1. tetragonal ZrCrIr6 (P4/mmm): DFT-LDA density of states N(E) averaged over approximately E_F ± 0.2 eV 0.657 states/eV per atom, spin polarisation of the electronic states near the Fermi level 15.95 %, shear modulus (VRH average) 200.8 GPa, E_VRH 502.9 GPa, elastic stiffness coefficient c11 604.2 GPa, elastic stiffness coefficient c12 150.3 GPa
2. Ti2MnFeIr2Al2 (P-4m2): DFT-LDA density of states N(E) averaged over approximately E_F ± 0.2 eV 0.613 states/eV per atom, spin polarisation of the electronic states near the Fermi level -65.54 %, largest on-site spin moment 0.820 μB, magnetocrystalline anisotropy K per atom (K > 0 for an easy axis) -0.019 meV atom⁻¹, MAE per unit volume (positive for easy-axis anisotropy) -0.236 MJ/m³, element-resolved orbital moment for the most magnetic element 0.063 μB
3. orthorhombic CrCo3 (Pmmn): DFT (PBEsol) (remark: doubtful) density of states N(E) averaged over approximately E_F ± 0.2 eV 0.948 states/eV per atom, spin polarisation of the electronic states near the Fermi level -8.26 %, shear modulus (VRH average) 150.7 GPa, E_VRH 379.8 GPa, largest on-site spin moment 0.764 μB, VRH Poisson's ratio 0.260
4. tetragonal AgAl2Se4 (P-42m), on the lattice of AgAl2Te4: r2SCAN meta-GGA density of states N(E) averaged over approximately E_F ± 0.2 eV 0.927 states/eV per atom, shear modulus (VRH average) 11.39 GPa, E_VRH 25.76 GPa, elastic stiffness coefficient c11 28.85 GPa, elastic stiffness coefficient c12 9.68 GPa, elastic stiffness coefficient c13 3.46 GPa
5. orthorhombic MgCrCo2B4 (Pmmm): HSE06 hybrid DFT density of states N(E) averaged over approximately E_F ± 0.2 eV 0.262 states/eV per atom
6. CeIrAl4Ga2 (P4/mmm): rVV10 (remark: doubtful: a missing or small moment may come from starting with too little spin, or none) density of states N(E) averaged over approximately E_F ± 0.2 eV 0.953 states/eV per atom
7. CrV2WN4 (P-6m2), -1.5% uniaxial strain along [0001]: DFT (PBEsol) density of states N(E) averaged over approximately E_F ± 0.2 eV 0.522 states/eV per atom, E_strained − E_unstrained 5.207 meV atom⁻¹, tension-positive uniaxial stress -12.45 GPa
8. Ca2N2I (C2/c): mBEEF density of states N(E) averaged over approximately E_F ± 0.2 eV 0.404 states/eV per atom
9. tetragonal LuGa2Al2 (I4/mmm), +2% biaxial strain in the (001) plane, other dimensions held: r2SCAN meta-GGA density of states N(E) averaged over approximately E_F ± 0.2 eV 0.412 states/eV per atom, E_strained − E_unstrained 7.930 meV atom⁻¹, avg. in-plane stress (+ = tension) 3.412 GPa
10. tetragonal La3RhTe2 (I4/mmm): AM05 density of states N(E) averaged over approximately E_F ± 0.2 eV 0.791 states/eV per atom
11. tetragonal Ag2Cu5 (I4/mmm): DFT-LDA density of states N(E) averaged over approximately E_F ± 0.2 eV 0.288 states/eV per atom
12. trigonal MgLuNi2P2 (P-3m1), on the lattice of MgLaNi2P2: HSE06 hybrid DFT density of states N(E) averaged over approximately E_F ± 0.2 eV 0.461 states/eV per atom